amorphous SiO2 with one OH group to six Si (modelled as Si36O75H6), one He atom, at one cell's lowest site, centred 3.2 Å from the nearest atom of the undisturbed glass, closest contacts He to O 3.20 Å and He to O 3.21 Å, at rest | r²SCAN+rVV10 (remark: the glass is a bond-switching model) | q$_{Bader}$(He) -0.01 e | maximum atomic displacement of the glass 0.03 angstrom | glass strain energy 0.00 eV
hydroxylated α-Al$_2$O$_3$(0001) (15.3 bridging OH/nm²), surface O atom (bonded to 2 Al, and to Mo of the adsorbate; accepting an H bond from O; 0.1 Å above the adsorbate-free surface's top heavy atom) beside the adsorbed product of the step O-H* + Mo(NtBu)2(NMe2)2 → O-Mo(NtBu)2(NMe2)* + HNMe2, surface concentration Γ = 0.73 nm⁻² | r²SCAN ΔSCF on r²SCAN+rVV10 geometries (remark: its lab check passed, but had no case like this; the product may have lower forms) | O 1s binding energy (referenced to the vacuum level of the adsorbate-free surface, calibrated to one measured line) 534.28 eV | O 1s binding energy shift relative to the substrate peak 0.04 eV | initial-state contribution to the O 1s core-level shift relative to the substrate peak 0.76 eV | final-state term of ΔE$_B$(O 1s) relative to the substrate peak -0.72 eV
Ru(0001) (clean surface), N atom (bonded to 2 C and Hf, and to Ru of the surface; one of 3 alike) of intact adsorbed Hf(NEtMe)4, surface concentration Γ = 0.63 nm⁻² | RPBE ΔSCF on r²SCAN+rVV10 geometries (remark: not checked against measurements) | core-level N 1s binding-energy shift (relative to N bonded to 2 C and Hf in gaseous Hf(NEtMe)4, after adding the adsorbate-free surface's work function) 0.79 eV
gaseous TaF | PBE0-D3(BJ) (remark: spin-orbit coupling is treated only roughly) | dipole moment 0.87 D | HOMO level -5.36 eV | theoretical HOMO-LUMO energy gap 2.83 eV | E$_{ZPE}$ 4.4 kJ mol⁻¹ | S°(298 K) 239 J/(mol K) | wavenumber of the strongest IR-active mode in the harmonic approximation 728 cm-1
amorphous SiO2 with 4.1 OH per nm², reaction O-H* + MoF6 → O-MoF5* + HF at a full inhibitor layer of bis(dimethylamino)dimethylsilane (bound by SiMe2(NMe2)2 + H* → SiC4H12N* + C2H7N; 2.1 per nm²), 1.45 nm² cell | optB88-vdW//r²SCAN+rVV10 (remark: not checked against measurements; one patch of a glass that a learned potential made; the slab has a lower form) | ΔE$_{TS}$ (vs. separated reactants) 0.56 eV | activation energy from the adsorbed state 1.38 eV | reaction energy with the products still adsorbed, referenced to the separated reactants 0.40 eV | reaction energy to the fully separated products, referenced to the separated reactants 0.07 eV
F-43m SiGe containing 7.3×10²⁰ cm⁻³ of N_Si defects (3.12% of Si sites), ordered alloy, periodically repeated neutral dopants, lattice constants fixed at the undoped r2SCAN values, no SOC | r2SCAN meta-GGA (remark: not checked against measurements) | theoretical in-gap impurity band centroid above the valence band edge 0.43 eV | theoretical minimum energy E$_{min}$ of the impurity-derived gap states (vs. VBM) 0.00 eV | theoretical upper edge of the in-gap impurity band relative to the VBM 0.57 eV | filling fraction of the dopant-induced band in the gap 50 % | in-gap IB weight on N 13 % | contribution of the atoms neighboring N to the in-gap impurity band 35 %
gas-phase ion-pair formation e⁻ + Mo(NtBu)2Cl → Mo(NtBu)2⁺ + Cl⁻ + e⁻ | r²SCAN-D4//ωB97X-D3(BJ) (remark: not checked against measurements) | reaction threshold energy from thermochemistry at 0 K 7.38 eV
bare TiN(100), reaction Ru(dmbd)(CO)3 → Ru(dmbd)(CO)2* + CO* (Ru(dmbd)(CO)3 = tricarbonyl(2,3-dimethylbutadiene)ruthenium) at a full inhibitor layer of aniline (bound by aniline → C6H6N* + ½ H2; 4.5 per nm²), less one molecule per cell,, 1.78 nm² cell | r²SCAN+rVV10 | QTAIM charge of the reacting Ti atom at the transition state 1.85 e | QTAIM charge of the reacting Ru atom at the transition state 0.80 e | QTAIM charge of the reacting C atom at the transition state 0.85 e